Computed values

At the PET-MAD-S 1.6 (machine-learned potential) level, RaAuTeF [P4/nmm] (remark: doubtful: it relaxed to a cell whose proportions differ from the given one's by over 8%) shows a frequency of the lowest Γ-point optical mode (negative values denote imaginary frequencies) of -32.23 1/cm.
At the PET-OMAD-S (machine-learned potential) level, AlPd2 [I4/mmm] (on the lattice of AlAu2) shows a frequency of the lowest Γ-point optical mode (negative values denote imaginary frequencies) of 103.0 1/cm.
At the HSEsol level, Zr₂CuGe [P4/mmm] (using the Ti₂CuGe cell parameters) shows a frequency of the lowest Γ-point optical mode (negative values denote imaginary frequencies) of 112.6 1/cm.
According to GGA-PBEsol, MgZnHfTiN4 [P2/m] has a frequency of the lowest Γ-point optical mode (negative values denote imaginary frequencies) of -190.6 1/cm.
According to SevenNet-l3i5 (machine-learned potential), Pd6In3Mg2Ga [Cmmm] (remark: doubtful: it relaxed to a cell whose proportions differ from the given one's by over 8%) has a frequency of the lowest Γ-point optical mode (negative values denote imaginary frequencies) of 21.30 1/cm.
According to r²SCAN, Ca₂AlTaO₆ [Fm3̄m] has a frequency of the lowest Γ-point optical mode (negative values denote imaginary frequencies) of -196.2 1/cm, an ε_∞ (isotropic average) of 4.024, a directionally averaged long-wavelength refractive index of 2.006 and a birefringence Δn (n_e − n_o) of 0.000.
At the GGA-PBEsol level, ordered PbS₀.₂₅Se₀.₅Te₀.₂₅ [P4/mmm] shows a frequency of the lowest Γ-point optical mode (negative values denote imaginary frequencies) of -42.98 1/cm.
At the MACE-MPA-0 (machine-learned potential) level, Cr₈Al₃B [P422] shows a frequency of the lowest Γ-point optical mode (negative values denote imaginary frequencies) of 77.53 1/cm.